crystal  space group  system  theory  result  measured
Ag2BeSnS4  I-42m  -  ensemble Monte Carlo (on r2SCAN's valleys corrected by HSE06)  electron drift velocity reduction from E<sub>peak</sub> to 2E_peak 17 %; peak drift velocity v<sub>p</sub> of electrons 1.53 10⁷ cm/s; electric field to reach 90% of the maximum electron drift velocity 44 kV/cm; electron drift mobility in the field direction from Monte Carlo simulation 540 cm²/(V s); electron ⟨E⟩ at 100 kV/cm 0.256 eV; transient electron drift velocity averaged over the initial 50 nm at 100 kV/cm 1.87 10⁷ cm/s  -
BaSrCoN2  C2/m  -  DFT-r2SCAN  shear modulus μ 19 GPa; modulus of elasticity 52 GPa  -
tetragonal La<sub>2</sub>CuIn<sub>8</sub>  P4/mmm  -  Meep, on r2SCAN  contrast for dense lines and spaces on the mask 93.2 %; two-pitch best-focus delta of the mask 16.8 nm  -
HfTi3N4  Cmmm  -  DFT-PBEsol  formation energy from the elements -1.88 eV/atom  -
trigonal GaSiO<sub>3</sub>  P-31m  -  r2SCAN+rVV10  volume 11.4 A^3/atom  -
rhombohedral Zr<sub>5</sub>In<sub>2</sub>C<sub>3</sub>  R-3m  -  DFT-r2SCAN  phonon-limited resistivity along the most conductive direction at room temperature 13.28 μΩ·cm  -
Ti<sub>2</sub>GeC MAX phase  -  -  r2SCAN, Reuss's bound at 300 K  r2SCAN-calculated K<sub>Reuss</sub> at room temperature 159.3 GPa  bulk modulus 211 GPa (MAX phase)
orthorhombic SrAu<sub>2</sub>GeS<sub>4</sub>  I222  (001) facet  r2SCAN+rVV10  surface energy 0.21 J m⁻²  -
orthorhombic CdZn<sub>3</sub>Se<sub>4</sub>  Pmn2<sub>1</sub>  -  DFT-HSE06  volume 24.5 A^3/atom  -
hexagonal La<sub>2</sub>Zn<sub>3</sub>Al<sub>6</sub>  P-62m  -  DFT-r2SCAN  ω<sub>p</sub>,mid/ω<sub>p</sub>,max (principal values) 0.67; solar absorptivity of a planar surface 41 %; visible light transmittance of a film 10 nm thick 12 %; plasmonic figure of merit −ε′/ε″ at 633 nm 0.00; reflectance (633 nm) 63 %; polarization-dependent reflectance difference (633 nm) 2 points  -
Fe2Co3Si  P-3m1  -  DFT-r2SCAN  ω<sub>p</sub>,mid/ω<sub>p</sub>,max (principal values) 1; solar absorptivity of a planar surface 43 %; visible light transmittance of a film 10 nm thick 22 %; plasmonic figure of merit −ε′/ε″ at 633 nm 0.04; reflectance (633 nm) 60 %; polarization-dependent reflectance difference (633 nm) 1 points  -
tetragonal Zn<sub>2</sub>SeS  P-4m2  -  DD-RSH-CAM with spin-orbit coupling  calculated bandgap difference (lowest direct − fundamental, DD-RSH-CAM) 0.00 eV  -
tetragonal CuBeGaSe<sub>3</sub>  I-42d  -  r2SCAN+rVV10  shear modulus μ 38 GPa; modulus of elasticity 98 GPa  -
LiCuO  I4/mmm  -  DFT-r2SCAN  calculated smallest direct band-gap energy E<sub>g</sub>,dir 2.07 eV  -
Bi3In5S12  P-1  (001) surface  DFT-r2SCAN  surface energy 0.29 J m⁻²  -
tetragonal Sr<sub>2</sub>Nb<sub>5</sub>O<sub>9</sub>  P4/mmm  -  r2SCAN+rVV10  ω<sub>p</sub>,mid/ω<sub>p</sub>,max (principal values) 1; solar absorptivity of a planar surface 61 %; visible light transmittance of a film 10 nm thick 50 %; plasmonic figure of merit −ε′/ε″ at 633 nm 0.00; reflectance (633 nm) 31 %; polarization-dependent reflectance difference (633 nm) 13 points  -